{"formula": "bare W(110)", "case": "WOCl4 adsorbed on a full inhibitor layer of butanethiol (bound by BuSH → C4H9S* + ½ H2; 6.1 per nm²), less one molecule per cell,, 1.48 nm² cell, gas at 10 Pa", "xc": "transition-state theory on r2SCAN+rVV10", "remark": "not checked against measurements; it binds more strongly between the inhibitors; the adsorbed precursor is ionized, so this holds only at about one per cell; the reference layer relaxed to a lower form; with estimated vibrations", "common logarithm of the fraction of sites occupied by the intact molecule at equilibrium at 400 °C, disregarding reactions": -0.6}
{"formula": "bare TiN(100)", "case": "tricarbonyl(cycloheptatriene)molybdenum adsorbed on a full inhibitor layer of bis(dimethylamino)dimethylsilane (bound by SiMe2(NMe2)2 → SiC4H12N* + C2H6N*; 1.1 per nm²), less one molecule per cell,, 1.78 nm² cell, gas at 10 Pa", "xc": "transition-state theory on r2SCAN+rVV10", "remark": "not checked against measurements; with estimated vibrations", "common logarithm of the fraction of sites occupied by the intact molecule at equilibrium at 250 °C, disregarding reactions": 0.0}
{"formula": "amorphous HfO2 with 6.7 OH per nm² on which Ru(chd)(CO)3 has adsorbed as Ru(chd)(CO)2* with release of CO", "case": "H2 adsorbed, surface cell area 1.19 nm², p = 10 Pa", "xc": "transition-state theory on rev-vdW-DF2//r2SCAN+rVV10", "remark": "not checked against measurements; one patch of a glass that a learned potential made", "common logarithm of the fraction of sites occupied by the intact molecule at equilibrium at 250 °C, disregarding reactions": -7.9}
{"formula": "hydroxylated α-cristobalite SiO2(101) (4.9 single silanols/nm²)", "case": "bis(cyclopentadienyl)ruthenium adsorbed, surface cell area 1.63 nm², p = 10 Pa", "xc": "transition-state theory on r2SCAN+rVV10", "remark": "not checked against measurements", "common logarithm of the fraction of sites occupied by the intact molecule at equilibrium at 250 °C, disregarding reactions": -5.5}
{"formula": "bare Cu(111) surface", "case": "(1,3-cyclohexadiene)(methylcyclopentadienyl)iridium adsorbed on a full inhibitor layer of aniline (bound by aniline → C6H6N* + ½ H2; 5.4 per nm²), less one molecule per cell,, surface cell area 1.48 nm², p = 10 Pa", "xc": "transition-state theory on rev-vdW-DF2//r2SCAN+rVV10", "remark": "not checked against measurements; with estimated vibrations", "common logarithm of the fraction of sites occupied by the intact molecule at equilibrium at 250 °C, disregarding reactions": -9.9}
{"formula": "hydroxylated wurtzite ZnO(0001), with 5.6 bridging OH per nm²", "case": "bis(ethylcyclopentadienyl)ruthenium adsorbed on a full inhibitor layer of aniline (bound by aniline + OH* → C6H6N* + H2O; 4.9 per nm²), less one molecule per cell,, 1.44 nm² cell, gas at 10 Pa", "xc": "transition-state theory on optB88-vdW//r2SCAN+rVV10", "remark": "not checked against measurements; the polar slab has an unscreened field; with estimated vibrations", "common logarithm of the fraction of sites occupied by the intact molecule at equilibrium at 250 °C, disregarding reactions": -6.6}
{"formula": "bare Mo(110) surface", "case": "(tert-butylimido)tris(dimethylamido)tantalum adsorbed on a full inhibitor layer of butanethiol (bound by BuSH → C4H9S* + ½ H2; 5.9 per nm²), surface cell area 1.54 nm², p = 10 Pa", "xc": "transition-state theory on rev-vdW-DF2//r2SCAN+rVV10", "remark": "not checked against measurements; with estimated vibrations", "common logarithm of the fraction of sites occupied by the intact molecule at equilibrium at 250 °C, disregarding reactions": -11.5}
{"formula": "bare Ru(0001) surface", "case": "tetrakis(dimethylamido)hafnium adsorbed on a full inhibitor layer of (dimethylamino)dimethyl(octyl)silane (bound by SiMe2(nOct)(NMe2) → SiC12H28N* + ½ H2; 1.9 per nm²), less one molecule per cell,, surface cell area 1.57 nm², p = 10 Pa", "xc": "transition-state theory on rev-vdW-DF2//r2SCAN+rVV10", "remark": "not checked against measurements; a better pose may have been missed; the reference layer relaxed to a lower form; with estimated vibrations", "common logarithm of the fraction of sites occupied by the intact molecule at equilibrium at 250 °C, disregarding reactions": -6.1}
{"formula": "amorphous Si3N4 with 4.3 NH2 and 4.3 NH per nm²", "case": "tetrakis(dimethylamido)hafnium adsorbed on a full inhibitor layer of pinacolborane (bound by HBpin + H* → BC6H12O2* + H2; 1.7 per nm²), less one molecule per cell,, 1.16 nm² cell, gas at 10 Pa", "xc": "transition-state theory on optB88-vdW//r2SCAN+rVV10", "remark": "not checked against measurements; crowded by its periodic images; one patch of a glass that a learned potential made; the slab has a lower form; with estimated vibrations", "common logarithm of the fraction of sites occupied by the intact molecule at equilibrium at 250 °C, disregarding reactions": -7.2}